Formula & Space group & Method & Remark & Result \\
\hline
Mg$_{0.125}$Zn$_{0.875}$O/Cd$_{0.25}$Zn$_{0.75}$O heterojunction grown on In$_{0.25}$Ga$_{0.75}$N(0001) & - & HSE06 with spin–orbit coupling & - & ΔE$_c$ (Cd$_{0.25}$Zn$_{0.75}$O relative to Mg$_{0.125}$Zn$_{0.875}$O) -0.694 eV; calculated band gap E$_g$ of Mg$_{0.125}$Zn$_{0.875}$O 2.75 eV; calculated band gap E$_g$ of Cd$_{0.25}$Zn$_{0.75}$O 1.88 eV \\
WS2 on ZrNCl & - & r2SCAN+rVV10 & - & areal binding energy 15.0 meV/Å^2; vertical distance between the layers 3.38 Å; interface dipole energy 0.0803 eV \\
Fm-3m CaO(100) on F-43m AlAs(110) & - & r2SCAN+rVV10 with HSE06 band edges & - & ΔE$_v$ (CaO relative to AlAs) -2.30 eV; ΔE$_c$ (CaO relative to AlAs) 1.03 eV \\
ZnAlSbTe & R3m & DFT (r2SCAN) & - & average volume per atom 29 A^3/atom \\
cubic Pu$_6$In$_2$C & Fm-3m & DFT (r2SCAN) & - & E$_{form}$ -0.4 eV atom⁻¹ \\
P2$_1$/c Ba$_3$P$_{14}$(011) on top of Pnma Ca$_2$GeO$_4$(100) & - & r2SCAN+rVV10 & - & separation work 0.462 J m⁻²; smallest cross-interface atomic separation 2.66 Å; interface dipole potential 0.895 eV \\
R-3m RbErO$_2$(0001)/R-3m NaTmS$_2$(10-14), coincidence cell 3 & - & r2SCAN+rVV10 with HSE06 band edges & 4f levels left out & ΔE$_v$ (RbErO$_2$ relative to NaTmS$_2$) 2.26 eV; ΔE$_c$ (RbErO$_2$ relative to NaTmS$_2$) 4.18 eV \\
Al$_{0.8}$Si$_{0.2}$O$_{1.6}$–4H-SiC interface & - & r2SCAN with hybrid band edges & a learned potential made the glass & hole tunneling barrier 3.10 eV \\
Imm2 Cu$_2$GeTe$_3$(010) on top of Pmmn CuTe(001) & - & r2SCAN+rVV10 & - & separation work 0.235 J m⁻²; smallest cross-interface atomic separation 3.44 Å; Φ(Cu$_2$GeTe$_3$) − Φ(CuTe) 0.0691 eV \\
Pnma SrGd$_2$O$_4$(001)/R-3m AgInO$_2$(01-12) & - & r2SCAN+rVV10 with HSE06 band edges & 4f levels left out & ΔE$_v$ (SrGd$_2$O$_4$ relative to AgInO$_2$) -0.676 eV; ΔE$_c$ (SrGd$_2$O$_4$ relative to AgInO$_2$) 2.79 eV \\
In0.8125Al0.1875As0.375P0.625/InP on In0.375Al0.625As(001) & - & HSE06 with spin–orbit coupling & - & ΔE$_c$ (InP relative to In$_{0.8125}$Al$_{0.1875}$As$_{0.375}$P$_{0.625}$) -0.0806 eV; ΔE$_v$ (In$_{0.8125}$Al$_{0.1875}$As$_{0.375}$P$_{0.625}$ relative to InP) 0.0982 eV; calculated band gap E$_g$ of In$_{0.8125}$Al$_{0.1875}$As$_{0.375}$P$_{0.625}$ 1.39 eV; calculated band gap E$_g$ of InP 1.41 eV \\
P6$_3$/mmc BN(0001) on top of Fm-3m K$_2$PdCl$_6$(111) & - & r2SCAN+rVV10 & - & separation work 0.290 J m⁻²; smallest cross-interface atomic separation 3.31 Å; interface dipole potential -0.227 eV \\
In(101) on La2O3(0001) (A-type sesquioxide structure) & - & r2SCAN+rVV10 & - & interface distance d$_{int}$ 2.52 Å \\
orthorhombic InGa$_2$N$_3$ & Cmc2$_1$ & an estimate of the branch point (r2SCAN+rVV10) & - & branch-point energy E$_{BP}$ above the valence-band edge 1.70 eV \\
P-4m2 InGaSb$_2$(100) [zincblende (110)]/P2$_1$/c ZnAs$_2$(010) & - & r2SCAN+rVV10 with HSE06 band edges & - & ΔE$_v$ (InGaSb$_2$ relative to ZnAs$_2$) 0.372 eV; ΔE$_c$ (InGaSb$_2$ relative to ZnAs$_2$) -0.395 eV \\
R-3m TlSbTe$_2$(10-11) on top of I-42d CuInSe$_2$(110) & - & r2SCAN+rVV10 & - & separation work 0.357 J m⁻²; smallest cross-interface atomic separation 2.60 Å; interface dipole potential -0.344 eV \\
Cu(111) bonded to Si-terminated 312 MAX-structured Ti$_3$SiC$_2$(0001) & - & r2SCAN+rVV10 & - & ideal work of separation (W$_{sep}$) 3.37 J m⁻²; work of adhesion W$_{ad}$ (at most 2γ_metal) 3.37 J m⁻²; contact angle (CA) 35.0 °; interface distance d$_{int}$ 1.93 Å \\
Ti3Ni2Zn3 & P-62m & DFT (r2SCAN) & - & average volume per atom 14 A^3/atom \\
F-43m InAs(110)/R-3 MgTiO$_3$(10-14) & - & r2SCAN+rVV10 with HSE06 band edges & - & ΔE$_v$ (InAs relative to MgTiO$_3$) 3.58 eV; ΔE$_c$ (InAs relative to MgTiO$_3$) -1.39 eV \\
Pnma Ca$_2$SiO$_4$(100) on top of R3m GeTe(11-20) & - & r2SCAN+rVV10 & - & separation work 0.611 J m⁻²; smallest cross-interface atomic separation 2.00 Å; interface dipole potential -2.44 eV \\
R-3m Sb2Te3(0001) on I-42d CuGaS2(110) & - & r2SCAN+rVV10 with HSE06 band edges & - & ΔE$_v$ (Sb$_2$Te$_3$ relative to CuGaS$_2$) 0.520 eV; ΔE$_c$ (Sb$_2$Te$_3$ relative to CuGaS$_2$) -1.45 eV \\
Fm-3m CaO(100) on top of Aea2 Si$_2$CN$_4$(100) & - & r2SCAN+rVV10 & - & separation work 1.64 J m⁻²; smallest cross-interface atomic separation 1.70 Å; interface dipole potential -3.87 eV \\
P-6m2 GaSe(0001)/P4/nmm SnO(001) & - & r2SCAN+rVV10 with HSE06 band edges & - & ΔE$_v$ (GaSe relative to SnO) -1.07 eV; ΔE$_c$ (GaSe relative to SnO) 0.472 eV \\
P6/mmm TiB$_2$(10-12) on top of Immm Na$_2$PtO$_2$(001) & - & r2SCAN+rVV10 & - & smallest cross-interface atomic separation 2.02 Å; interface dipole potential 2.39 eV \\
P42/mnm GeO2(100) on Fm-3m SrS(100) & - & r2SCAN+rVV10 with HSE06 band edges & - & ΔE$_v$ (GeO$_2$ relative to SrS) -1.50 eV; ΔE$_c$ (GeO$_2$ relative to SrS) -1.17 eV \\
P-3m1 HfSe2(0001) on I-42d CuInS2(101) & - & r2SCAN+rVV10 with HSE06 band edges & - & ΔE$_v$ (HfSe$_2$ relative to CuInS$_2$) -0.252 eV; ΔE$_c$ (HfSe$_2$ relative to CuInS$_2$) -0.442 eV \\
Fm-3m Ag(111) contact to I-42m Cu$_2$CdSnTe$_4$(101), coincidence cell 3 & - & r2SCAN+rVV10 with HSE06 band edges & this method failed a lab check: a barrier's change between two metals on one substrate & electron Schottky barrier 0.268 eV; hole Schottky barrier 0.244 eV \\
Fm-3m RbF(100) on top of P2$_1$/c Ba$_2$Bi$_2$O$_5$(100) & - & r2SCAN+rVV10 & - & separation work 0.200 J m⁻²; smallest cross-interface atomic separation 2.57 Å; interface dipole potential -1.22 eV \\
La3Ta on amorphous Al2O3 & - & r2SCAN with HSE06 band edges & a learned potential made the glass; doubtful & hole Schottky barrier 4.93 eV \\
P21/m ZrTe3(001) on Pnma YScO3(001) & - & r2SCAN+rVV10 & this method failed a lab check: work of separation & separation work 0.477 J m⁻² \\
CuPd(110) bonded to rock salt-structured TiC(001) & - & r2SCAN+rVV10 & - & ideal work of separation (W$_{sep}$) 2.73 J m⁻²; work of adhesion W$_{ad}$ (at most 2γ_metal) 2.73 J m⁻²; contact angle (CA) 66.5 °; interface distance d$_{int}$ 2.06 Å \\
F-43m BP(110)/P-4m2 Si$_3$Ge(112) [diamond structure (110)] & - & r2SCAN+rVV10 with HSE06 band edges & - & ΔE$_v$ (BP relative to Si$_3$Ge) -0.168 eV; ΔE$_c$ (BP relative to Si$_3$Ge) 0.958 eV \\